Calculations on trigonal NbWTi₂Se₈ in P3m1, no. 156 (at 6 GPa) with PBE+D3(BJ) yield a density of states within about 0.4 eV of the Fermi level of 0.442 states/eV per atom.
Calculations on cubic Ir₃O₄ in Fd3̄m, no. 227 with DFT-PBE yield a density of states within about 0.4 eV of the Fermi level of 0.486 states/eV per atom and a largest spin moment on one atom of 1.535 μB.
Calculations on orthorhombic HfSi in Cmmm, no. 65 (started as Cmmm) with DFT-PBEsol yield a density of states within about 0.4 eV of the Fermi level of 0.496 states/eV per atom.
Calculations on Ag2CuAl9 in P4/mmm (+2.4% biaxial strain in the (001) plane) with DFT (LDA) yield a density of states within about 0.4 eV of the Fermi level of 0.363 states/eV per atom.
Calculations on trigonal ZrTa₃Nb₄N₈ in P3m1, no. 156 (+0.5% biaxial strain in the (0001) plane) with rev-vdW-DF2 yield a density of states within about 0.4 eV of the Fermi level of 0.235 states/eV per atom.
With DFT-PBE, we obtain for trigonal TiTaNb₄N₆ in P3m1, no. 156 a density of states within about 0.4 eV of the Fermi level of 0.477 states/eV per atom.
Calculations on Co3Ni4Ge4 in P3m1 with DFT-PBEsol yield a density of states within about 0.4 eV of the Fermi level of 0.838 states/eV per atom.
Calculations on orthorhombic VTa₂NbO₈ in Imm2, no. 44 with optB88-vdW yield a density of states within about 0.4 eV of the Fermi level of 0.398 states/eV per atom, a spin polarisation near the Fermi level of 27.69 % and a largest spin moment on one atom of 1.987 μB.
Calculations on orthorhombic WGe₂SiO₈ in Imm2, no. 44 (at 4 GPa) with rev-vdW-DF2 yield a density of states within about 0.4 eV of the Fermi level of 0.198 states/eV per atom.
Calculations on VSe2 in P-3m1 (+6.75% shear strain between [11-20] and [1-100]) with PBE+D3(BJ) yield a density of states within about 0.4 eV of the Fermi level of 0.645 states/eV per atom, a largest spin moment on one atom of 0.519 μB and a shear stress of 3.783 GPa.
Calculations on tetragonal WBiO₄ in I4₁/a, no. 88 with WC yield a density of states within about 0.4 eV of the Fermi level of 0.453 states/eV per atom.
With DFT-PBE, we obtain for monoclinic W₃MoGe₃Si₅ in Cm, no. 8 (+1.6% uniaxial strain along [001], other dimensions held) a density of states within about 0.4 eV of the Fermi level of 0.185 states/eV per atom, an energy relative to the unstrained cell of 4.526 meV/atom and a uniaxial stress, positive in tension of 6.307 GPa.
With SCAN, we obtain for orthorhombic MnFeNi₂ in Pmm2, no. 25 (-3.6% uniaxial strain along [100]) (remark: doubtful: the result may owe much to the strain of another method's geometry) a density of states within about 0.4 eV of the Fermi level of 0.837 states/eV per atom, a spin polarisation near the Fermi level of -14.95 % and a largest spin moment on one atom of 2.918 μB.
With optB88-vdW, we obtain for orthorhombic Ta₃CB₂ in Amm2, no. 38 a density of states within about 0.4 eV of the Fermi level of 0.410 states/eV per atom.
Calculations on orthorhombic K₂LiTe₃ in Cmcm, no. 63 with DFT-PBEsol yield a density of states within about 0.4 eV of the Fermi level of 0.348 states/eV per atom.
With DFT-r2SCAN, we obtain for orthorhombic Co₂Ge in Pnma, no. 62 a density of states within about 0.4 eV of the Fermi level of 0.691 states/eV per atom, a spin polarisation near the Fermi level of -40.38 % and a largest spin moment on one atom of 1.125 μB.
Calculations on monoclinic Fe₃CoNi₈ in P2/m, no. 10 (+0.75% uniaxial strain along [001]) with DFT-r2SCAN yield a density of states within about 0.4 eV of the Fermi level of 0.561 states/eV per atom, a spin polarisation near the Fermi level of -47.75 % and a largest spin moment on one atom of 3.201 μB.
With DFT (LDA), we obtain for trigonal AlB₂As₃ in P3m1, no. 156 a density of states within about 0.4 eV of the Fermi level of 0.229 states/eV per atom.
Calculations on monoclinic Ti₅Nb₂N₇ in C2/m, no. 12 (C2/m order with 33% unlike pairs) with DFT (LDA) yield a density of states within about 0.4 eV of the Fermi level of 0.399 states/eV per atom and an energy relative to the C2/m order with 48% unlike pairs of 2.116 meV/atom.
With DFT-r2SCAN, we obtain for tetragonal ScMn₄Al₈ in I4/mmm, no. 139 (+1% uniaxial strain along [100]) a density of states within about 0.4 eV of the Fermi level of 0.564 states/eV per atom.
Experimentally, unstrained FeS (hexagonal) has an ordered moment of 4 μB (for Fe, neutron diffraction). With DFT-PBEsol, we obtain for rhombohedral FeS in R3̄m, no. 166 (on the lattice of MnS) a density of states within about 0.4 eV of the Fermi level of 1.312 states/eV per atom and a largest spin moment on one atom of 3.159 μB.
Calculations on tetragonal Co₂Pd₃Si₁₀ in I4/mmm, no. 139 (+1.6% biaxial strain in the (001) plane, other dimensions held) with AM05 yield a density of states within about 0.4 eV of the Fermi level of 0.274 states/eV per atom.
Calculations on PdCu7In4 in P-3m1 (+1% uniaxial strain along [11-20], other dimensions held) with WC yield a density of states within about 0.4 eV of the Fermi level of 0.230 states/eV per atom.
Calculations on trigonal Si₂CGe in P3m1, no. 156 (+1% biaxial strain in the (0001) plane, other dimensions held) with DFT-PBE yield a density of states within about 0.4 eV of the Fermi level of 0.219 states/eV per atom.
With RPBE, we obtain for rhombohedral CoCu₅Sn₆ in R3̄, no. 148 (+1.5% biaxial strain in the (0001) plane) a density of states within about 0.4 eV of the Fermi level of 0.486 states/eV per atom.
With PBE+D3(BJ), we obtain for monoclinic HfZrTa₂Te₈ in P2/m, no. 10 (+2.4% uniaxial strain along [010], other dimensions held) a density of states within about 0.4 eV of the Fermi level of 0.479 states/eV per atom, an energy relative to the unstrained cell of 4.369 meV/atom and a uniaxial stress, positive in tension of 2.020 GPa.
Calculations on monoclinic SnGeGaSb₃Te₈ in Pm, no. 6 (-2.4% uniaxial strain along [010]) with DFT (LDA) yield a density of states within about 0.4 eV of the Fermi level of 0.383 states/eV per atom and a uniaxial stress, positive in tension of -1.335 GPa.
Calculations on trigonal Ge₆Si₅C in P3m1, no. 156 (at 20 GPa) with rSCAN yield a density of states within about 0.4 eV of the Fermi level of 0.079 states/eV per atom.
With DFT-PBE, we obtain for Fe3Co5B4 in Amm2 (+1% uniaxial strain along [010]) a density of states within about 0.4 eV of the Fermi level of 0.893 states/eV per atom, a spin polarisation near the Fermi level of -38.95 %, a largest spin moment on one atom of 2.144 μB, an energy relative to the unstrained cell of 0.423 meV/atom and a uniaxial stress, positive in tension of 2.035 GPa.
Calculations on orthorhombic Hf₃Nb₂WN₆ in Cmmm, no. 65 (at 10 GPa) with DFT-PBEsol yield a density of states within about 0.4 eV of the Fermi level of 0.415 states/eV per atom.
Calculations on Mg10GeBi in C2 (at 3 GPa) with PBE+D3(BJ) yield a density of states within about 0.4 eV of the Fermi level of 0.430 states/eV per atom.
With rSCAN, we obtain for Ag2V3S6Te in P-62m a density of states within about 0.4 eV of the Fermi level of 0.433 states/eV per atom.